First-principles data

Q: What does PBEsol on r2SCAN geometries give for Au_Hf in Hf1 N1 [Fm-3m] (chemical potentials bounded by the elemental phases or spontaneous vacancy formation, competing compounds not considered) (remark: not checked against measurements)?
A: The defect formation energy of dissolved Au, Hf-rich chemical potentials, bulk Au reference is 5.87 eV and the defect formation energy of dissolved Au, N-rich chemical potentials, bulk Au reference is 3.98 eV.

Task: estimate the DD-PBE0 on r2SCAN geometries result for interstitially incorporated Al in H-containing amorphous SiOCN (11% H) (total charge +2, E_F halfway between the band edges, sample mean over cells with the metal at each cell's lowest-energy site) (remark: not checked against measurements; the glass is a bond-switching model; charge or spin leaves the guest in some cells).
Answer: solution energy relative to a free aluminum atom -1.02 eV

Q: What does PBEsol on r2SCAN geometries give for an extra Ge atom in fluorosilicate glass (SiOF) with 7% F (charge 0, mean over cells' lowest sites) (remark: not checked against measurements; the glass is a bond-switching model)?
A: The solution energy with bulk germanium as the reference state is 2.89 eV and the solution energy relative to a free germanium atom is -1.26 eV.

Task: estimate the PBE0-D3(BJ) on r2SCAN+rVV10 geometries result for one Xe atom in non-crystalline Si4O5N2 (at the minimum-energy site of one simulation cell, centre 2.12 Å from the closest atom of the guest-free glass, closest contact Xe···O = 3.06 Å) (remark: not checked against measurements; a learned potential made the glass; bonds of the glass change).
Answer: incorporation energy E_inc (free-gas reference, negative means bound) 0.24 eV

Task: estimate the PBEsol on r2SCAN geometries result for Ti_Ni in Ni1 Si1 [Pnma] (remark: not checked against measurements).
Answer: dissolution energy of Ti with elemental bulk Ti and Ni as reference states 1.43 eV

Q: What does RPBE on r2SCAN geometries give for W_Si in C2 Si1 Ti3 [P63/mmc] (remark: not checked against measurements)?
A: The dissolution energy of W with elemental bulk W and Si as reference states is 2.11 eV.

Q: What does rev-vdW-DF2 on r2SCAN+rVV10 geometries give for one Ne atom in amorphous HfSiO4 (at one cell's lowest site, centred 3.04 Å from the nearest atom of the undisturbed glass, closest contact Ne to O 3.05 Å) (remark: not checked against measurements; a learned potential made the glass)?
A: The incorporation energy E_inc (free-gas reference, negative means bound) is -0.12 eV.

Task: estimate the RPBE on rescaled r2SCAN geometries result for Cl trapped at a vacancy of Si in TiSi2 [Fddd] (Cl next to 5 Ti and 9 Si, including the vacancy's formation, Cl taken from HCl with release of H2, removed Si referred to the pure element) (remark: not checked against measurements).
Answer: solution energy E_sol excluding zero-point energy 2.44 eV and ΔE_sol (with r2SCAN ZPE correction) 2.43 eV

Task: estimate the r²SCAN result for a single Ir atom inserted into an amorphous SiCN:H network with 39 at.% H (total charge +2, E_F halfway between the band edges, sample mean over cells with the metal at each cell's lowest-energy site) (remark: not checked against measurements; the glass is a bond-switching model; the glass settled further in some cells).
Answer: solution energy with bulk iridium as the reference state 4.82 eV and solution energy relative to a free iridium atom -2.28 eV

Task: estimate the r2SCAN on r2SCAN+rVV10 geometries result for one H2O molecule in amorphous SiC:H dielectric whose H atomic fraction is 42% (represented by Si40C44H60) (at the minimum-energy site of one simulation cell, centre 2.94 Å from the closest atom of the guest-free glass, closest contact H···H = 2.05 Å) (remark: not checked against measurements; the glass is a bond-switching model).
Answer: incorporation energy E_inc (free-gas reference, negative means bound) -0.30 eV

Q: What does r²SCAN give for Co_Al in Al3 Ti1 [I4/mmm] (most stable of the symmetry-inequivalent sites) (remark: not checked against measurements)?
A: The dissolution energy of Co with elemental bulk Co and Al as reference states is 0.97 eV.

Task: estimate the r2SCAN+rVV10 result for one Xe atom in P-doped silica glass (PSG, atomic P/Si = 1/8, Si32P4O74 supercell) (at the minimum-energy site of one simulation cell, centre 3.25 Å from the closest atom of the guest-free glass, closest contact Xe···O = 3.32 Å) (remark: not checked against measurements; the glass is a bond-switching model).
Answer: incorporation energy E_inc (free-gas reference, negative means bound) -0.34 eV and ZPE term in the dissolution energy 0.01 eV

Task: estimate the RPBE on r2SCAN geometries result for Ti_Ni in Al1 Ni1 [Pm-3m] (chemical potentials bounded by the elemental phases or spontaneous vacancy formation, competing compounds not considered) (remark: not checked against measurements).
Answer: defect formation energy of dissolved Ti, Ni-rich chemical potentials, bulk Ti reference 1.76 eV and defect formation energy of dissolved Ti, Al-rich chemical potentials, bulk Ti reference 0.72 eV

Task: estimate the PBE0-D3(BJ) on r2SCAN+rVV10 geometries result for one NH3 molecule in SiO2 (amorphous, low density) (at the minimum-energy site of one simulation cell, centre 2.32 Å from the closest atom of the guest-free glass, closest contact H···O = 1.94 Å) (remark: not checked against measurements; the glass is a bond-switching model).
Answer: incorporation energy E_inc (free-gas reference, negative means bound) -0.69 eV

Q: What does r2SCAN on r2SCAN+rVV10 geometries give for one HF molecule in BPSG with an atomic ratio B:P:Si = 3:2:14 (modeled as Si28B6P4O75) (at the minimum-energy site of one simulation cell, centre 2.12 Å from the closest atom of the guest-free glass, closest contact H···O = 1.47 Å) (remark: not checked against measurements; the glass is a bond-switching model; for the intact gas, which may also react with the glass)?
A: The incorporation energy E_inc (free-gas reference, negative means bound) is -0.39 eV.

Task: estimate the r²SCAN result for the V_N–O complex in N1 Ti2 [P42/mnm] (O adjacent to 6 Ti, relative to the defect-free crystal and gas-phase O2, pure N as reservoir for the removed N) (remark: not checked against measurements).
Answer: solution energy E_sol excluding zero-point energy -1.49 eV and dissolution energy including zero-point vibrational energy -1.45 eV

Q: What does HSE06 on r2SCAN geometries give for an interstitial metal atom, Ru, in a-SiN:H with hydrogen concentration of 20 at.% (total charge +3, E_F halfway between the band edges, sample mean over cells with the metal at each cell's lowest-energy site) (remark: not checked against measurements; the glass is a bond-switching model; charge or spin leaves the guest in some cells; an electronic state is unsure; the guest binds to a flaw of the glass in some cells; this method may prefer other sites)?
A: The solution energy relative to a free ruthenium atom is 0.59 eV.

Q: What does optB86b-vdW on r2SCAN geometries give for Pt_Si in Si3 Ti5 [P63/mcm] (remark: not checked against measurements; a lower electronic state may exist)?
A: The dissolution energy of Pt with elemental bulk Pt and Si as reference states is 0.48 eV.

Task: estimate the RPBE on r2SCAN geometries result for Pt interstitial in a-TiN (largest-void insertion with ionic relaxation, mean of the per-site values) (remark: not checked against measurements; a learned potential made the glass; the glass settled further at some sites).
Answer: solution energy with bulk platinum as the reference state 0.59 eV

Task: estimate the r²SCAN result for Cu_C in C1 Hf1 [Fm-3m] (chemical potentials bounded by the elemental phases or spontaneous vacancy formation, competing compounds not considered) (remark: not checked against measurements).
Answer: defect formation energy of dissolved Cu, Hf-rich chemical potentials, bulk Cu reference 2.19 eV and defect formation energy of dissolved Cu, C-rich chemical potentials, bulk Cu reference 3.63 eV

Q: What does RPBE on r2SCAN geometries give for Zn interstitial in a-Ta2N (largest-void insertion with ionic relaxation, mean of the per-site values) (remark: not checked against measurements; a learned potential made the glass; the glass settled further at some sites)?
A: The solution energy with bulk zinc as the reference state is 0.23 eV.

Q: What does PBEsol on rescaled r2SCAN geometries give for the Cl–vacancy complex in Ru [P63/mmc] (Cl coordinated by 9 Ru, vacancy formation energy included, Cl from HCl releasing H2) (remark: not checked against measurements)?
A: The solution energy E_sol excluding zero-point energy is 4.36 eV and the ΔE_sol (with r2SCAN ZPE correction) is 4.35 eV.

Task: estimate the PBEsol on r2SCAN geometries result for an extra Bi atom in amorphous SiO2 (charge +1, Fermi level at mid-gap, mean over cells' lowest sites) (remark: not checked against measurements; a learned potential made the glass).
Answer: solution energy with bulk bismuth as the reference state 2.94 eV and solution energy relative to a free bismuth atom 0.04 eV

Q: What does RPBE on r2SCAN geometries give for interstitial Mg in WC [P-6m2] (remark: not checked against measurements)?
A: The impurity formation energy of Mg with μ_Mg = E_bulk(Mg) is 8.91 eV.

Q: What does r2SCAN+rVV10 on r2SCAN geometries give for an extra Ru atom in borophosphosilicate glass with 3 B and 2 P per 14 Si (in the 0 charge state, mean over the most stable site of each cell) (remark: not checked against measurements; the glass is a bond-switching model)?
A: The solution energy with bulk ruthenium as the reference state is 4.18 eV and the solution energy relative to a free ruthenium atom is -2.49 eV.

Q: What does r2SCAN+rVV10 on r2SCAN geometries give for Zn interstitial in a-CaMgSi2O6 (total charge +2, E_F halfway between the band edges, sample mean over cells with the metal at each cell's lowest-energy site) (remark: not checked against measurements; a learned potential made the glass)?
A: The solution energy with bulk zinc as the reference state is -0.07 eV and the solution energy relative to a free zinc atom is -1.76 eV.

Task: estimate the r²SCAN result for Co_Ta in N5 Ta4 [I4/m] (remark: not checked against measurements).
Answer: dissolution energy of Co with elemental bulk Co and Ta as reference states 2.56 eV

Q: What does r2SCAN on r2SCAN+rVV10 geometries give for one HF molecule in amorphous SiO2 with one OH group per six Si atoms (Si36O75H6 model) (at the minimum-energy site of one simulation cell, centre 1.65 Å from the closest atom of the guest-free glass, closest contact H···O = 1.55 Å) (remark: not checked against measurements; the glass is a bond-switching model)?
A: The incorporation energy E_inc (free-gas reference, negative means bound) is -0.59 eV.

Q: What does RPBE on rescaled r2SCAN geometries give for B_i in Al3 Sc1 [Pm-3m] (lowest-energy site, B coordinated by 4 Al and 2 Sc, referenced to α-rhombohedral B) (remark: not checked against measurements)?
A: The solution energy E_sol excluding zero-point energy is 1.43 eV.

Q: What does RPBE on rescaled r2SCAN geometries give for interstitial B in OsAl [Pm-3m] (most stable site, B next to 2 Al and 4 Os, B taken from α-rhombohedral B) (remark: not checked against measurements)?
A: The solution energy E_sol excluding zero-point energy is 0.97 eV.

Task: estimate the PBEsol on r2SCAN geometries result for Mo_i in N1 Nb1 [P-6m2] (remark: not checked against measurements).
Answer: impurity formation energy of Mo with μ_Mo = E_bulk(Mo) 11.79 eV

Q: What does r2SCAN on r2SCAN+rVV10 geometries give for one NH3 molecule in amorphous SiOCN (hydrogen content 11 at.%, cell composition Si40O40N18C10H14) (at the minimum-energy site of one simulation cell, centre 2.18 Å from the closest atom of the guest-free glass, closest contact N···H = 2.12 Å) (remark: not checked against measurements; the glass is a bond-switching model)?
A: The incorporation energy E_inc (free-gas reference, negative means bound) is -0.43 eV.